1. an extra In atom in amorphous CaMgSi2O6, charge +1, Fermi level at mid-gap, mean over cells' lowest sites: r2SCAN+rVV10 on r2SCAN geometries (remark: not checked against measurements; a learned potential made the glass) insertion energy relative to bulk In 0.59 eV, solution energy relative to an isolated In atom -2.05 eV
2. ZrC [Fm-3m], W on Zr's site, rich limits set by the pure elements or spontaneous vacancies, ignoring other compounds: RPBE on r2SCAN geometries (remark: not checked against measurements) dissolution energy of W from bulk W (Zr-rich) 0.69 eV, dissolution energy of W from bulk W (C-rich) -0.19 eV
3. TaSi2 (tantalum disilicide) [P6_222, hexagonal], Bi_Si, chemical-potential range limited by precipitation of the pure elements or by vacancies forming spontaneously, without other compounds as competing phases: RPBE on r2SCAN geometries (remark: not checked against measurements) dissolution energy of Bi from bulk Bi (Ta-rich) 2.79 eV, dissolution energy of Bi from bulk Bi (Si-rich) 3.46 eV
4. Ti5Si3 (pentatitanium trisilicide) [P6_3/mcm, hexagonal], Os_Ti, most stable of the symmetry-inequivalent sites: RPBE on r2SCAN geometries (remark: not checked against measurements) solution energy of Os relative to bulk Os and bulk Ti 0.24 eV
5. Ni3Si (trinickel silicide) [Pm-3m, cubic], Al_Si: PBEsol on r2SCAN geometries (remark: not checked against measurements) solution energy of Al relative to bulk Al and bulk Si 0.28 eV
6. Ta_i in amorphous InGaZnO4, +5 charge state, Fermi level at the middle of the gap, averaged over supercells using the most stable site in each: DFT (r2SCAN) (remark: not checked against measurements; a learned potential made the glass) insertion energy relative to bulk Ta -8.60 eV, solution energy relative to an isolated Ta atom -16.52 eV
7. an extra Mo atom in amorphous La2Si2O7, charge +1, Fermi level at mid-gap, mean over cells' lowest sites: DD-PBE0 on r2SCAN geometries (remark: not checked against measurements; a learned potential made the glass) solution energy relative to an isolated Mo atom -2.63 eV
8. RhAl [Pm-3m], Ta on Al's site: PBEsol on r2SCAN geometries (remark: not checked against measurements; may not be converged with the cell's size) solution energy of Ta relative to bulk Ta and bulk Al 1.88 eV
9. IrO2 (iridium oxide) [P4_2/mnm, tetragonal], one P atom captured by the Ir monovacancy, P coordinated by 6 O, vacancy formation energy included, P referenced to P2 gas and removed Ir to elemental Ir: DFT (r2SCAN) (remark: not checked against measurements) solution energy without ZPE correction -2.88 eV, heat of solution with zero-point correction -2.83 eV
10. TaN [P-62m], I trapped at a vacancy of Ta, the lowest of the inequivalent Ta sites, I next to 3 N and 1 Ta, including the vacancy's formation, I taken from I2 gas, removed Ta referred to the pure element: DFT (r2SCAN) (remark: not checked against measurements) solution energy without ZPE correction 8.34 eV, heat of solution with zero-point correction 8.36 eV
11. TiSi2 (titanium disilicide) [Fddd, orthorhombic], I_i, most stable configuration, I on the site of a displaced Si atom, 5 Ti and 10 Si neighboring I, host Si left off lattice positions, relative to I2 gas: DFT (r2SCAN) (remark: not checked against measurements; the small cell strains the interstitial, raising its energy) solution energy without ZPE correction 4.83 eV, heat of solution with zero-point correction 4.85 eV
12. an extra Ir atom in amorphous Zr2Al2O7, charge +1, Fermi level at mid-gap, mean over cells' lowest sites: HSE06 on r2SCAN geometries (remark: not checked against measurements; a learned potential made the glass) solution energy relative to an isolated Ir atom -3.93 eV
13. W2C (ditungsten carbide) [P-31m, trigonal], Rh_C, most stable of the symmetry-inequivalent sites: optB86b-vdW on r2SCAN geometries (remark: not checked against measurements) Rh impurity formation energy, referenced to bulk Rh and diamond 4.24 eV
14. an extra Ag atom in silicon-rich hydrogenated amorphous silicon nitride (SiN:H) with 13% H, charge +2, Fermi level at mid-gap, mean over cells' lowest sites: PBEsol on r2SCAN geometries (remark: not checked against measurements; the glass is a bond-switching model; an electronic state is unsure; charge or spin leaves the guest in some cells) insertion energy relative to bulk Ag 3.47 eV, solution energy relative to an isolated Ag atom 0.38 eV
15. Au_i in amorphous Ru46W28N26, relaxed from the largest voids, site-averaged: PBEsol on r2SCAN geometries (remark: not checked against measurements; a learned potential made the glass; the glass settled further at some sites) insertion energy relative to bulk Au 0.95 eV
16. an extra Ag atom in amorphous Zr2Al2O7, charge +2, Fermi level at mid-gap, mean over cells' lowest sites: DFT (r2SCAN) (remark: not checked against measurements; a learned potential made the glass) insertion energy relative to bulk Ag 3.34 eV, solution energy relative to an isolated Ag atom 0.46 eV
17. an extra Au atom in hydrogenated amorphous silicon carbonitride (SiCN:H) with 39% H, charge 0, mean over cells' lowest sites: r2SCAN+rVV10 on r2SCAN geometries (remark: not checked against measurements; the glass is a bond-switching model; charge or spin leaves the guest in some cells) insertion energy relative to bulk Au 1.80 eV, solution energy relative to an isolated Au atom -2.02 eV
18. Ta4N5 [I4/m], Mn on N's site, the lowest of the inequivalent sites, rich limits set by the pure elements or spontaneous vacancies, ignoring other compounds: optB86b-vdW on r2SCAN geometries (remark: not checked against measurements) dissolution energy of Mn from bulk Mn (Ta-rich) 0.92 eV, dissolution energy of Mn from bulk Mn (N-rich) 2.97 eV
19. NiSi2 [Fm-3m], interstitial Nb: optB86b-vdW on r2SCAN geometries (remark: not checked against measurements) heat of solution of Nb from bulk niobium -0.02 eV
20. Ta2C [P-3m1], Sn on Ta's site, rich limits set by the pure elements or spontaneous vacancies, ignoring other compounds: DFT (r2SCAN) (remark: not checked against measurements) dissolution energy of Sn from bulk Sn (Ta-rich) 3.38 eV, dissolution energy of Sn from bulk Sn (C-rich) 2.29 eV
21. Co_i in amorphous SrTiO3, +2 charge state, Fermi level at the middle of the gap, averaged over supercells using the most stable site in each: DFT (r2SCAN) (remark: not checked against measurements; a learned potential made the glass) insertion energy relative to bulk Co -0.10 eV, solution energy relative to an isolated Co atom -4.73 eV
22. Ga2O3 with an amorphous structure, one Ne atom, at the minimum-energy site of one simulation cell, centre 2.28 Å from the closest atom of the guest-free glass, closest contact Ne···O = 2.46 Å: PBE0-D3(BJ) on r2SCAN+rVV10 geometries (remark: not checked against measurements; a learned potential made the glass; bonds of the glass change) insertion energy (from the gas phase, negative when bound) 0.54 eV
23. Pd2Si (palladium silicide) [P-62m, hexagonal], Ag_i: RPBE on r2SCAN geometries (remark: not checked against measurements) heat of solution of Ag from bulk silver 0.84 eV
24. Li_i in amorphous W36Si14N50, relaxed from the largest voids, site-averaged: PBEsol on r2SCAN geometries (remark: not checked against measurements; a learned potential made the glass; an estimate, as the glass settled further at some sites) insertion energy relative to bulk Li -1.73 eV
25. NbAl3 (niobium trialuminide) [I4/mmm, tetragonal], Hf_Al, lowest of the nonequivalent sites, elemental-reference or zero-vacancy-energy bounds for the rich limits, equilibrium with other compounds disregarded: optB86b-vdW on r2SCAN geometries (remark: not checked against measurements) dissolution energy of Hf from bulk Hf (Nb-rich) 0.28 eV, dissolution energy of Hf from bulk Hf (Al-rich) 0.84 eV
26. TiC (titanium carbide) [Fm-3m, cubic], Li_Ti, chemical-potential range limited by precipitation of the pure elements or by vacancies forming spontaneously, without other compounds as competing phases: RPBE on r2SCAN geometries (remark: not checked against measurements) dissolution energy of Li from bulk Li (Ti-rich) 4.11 eV, dissolution energy of Li from bulk Li (C-rich) 3.61 eV
27. Ta (tantalum) [Im-3m, cubic], bound vacancy–phosphorus pair, P neighboring 14 Ta, incl. vacancy formation, μ_P from PH3 with H2 as product: RPBE on rescaled r2SCAN geometries (remark: not checked against measurements) solution energy without ZPE correction -0.20 eV, heat of solution with the ZPE correction calculated in r2SCAN -0.40 eV
28. Hf (hafnium) [P6_3/mmc, hexagonal], B_i, ground-state site, B–Hf coordination number 6, boron uptake from B2H6 with H2 evolution: DFT (r2SCAN) (remark: this method missed its lab check on heats of solution) solution energy without ZPE correction -0.53 eV, heat of solution with zero-point correction -0.86 eV
29. RuO2 [P42/mnm], B trapped at a vacancy of O, B next to 4 O, including the vacancy's formation, B taken from B2H6 with release of H2, removed O referred to the pure element: RPBE on rescaled r2SCAN geometries (remark: not checked against measurements; run without spin, though r2SCAN would give the crystal moments) solution energy without ZPE correction 1.53 eV, heat of solution with the ZPE correction calculated in r2SCAN 1.25 eV
30. an extra Li atom in amorphous Ir45Ta55, relaxed from the largest voids, mean over sites: RPBE on r2SCAN geometries (remark: not checked against measurements; a learned potential made the glass) insertion energy relative to bulk Li 0.38 eV
31. Mo2C (dimolybdenum carbide) [Pbcn, orthorhombic], Mg_Mo: DFT (r2SCAN) (remark: not checked against measurements) solution energy of Mg relative to bulk Mg and bulk Mo 0.58 eV
32. AlCTa2 [P6_3/mmc, hexagonal], Fe_Ta: optB86b-vdW on r2SCAN geometries (remark: not checked against measurements) solution energy of Fe relative to bulk Fe and bulk Ta 1.89 eV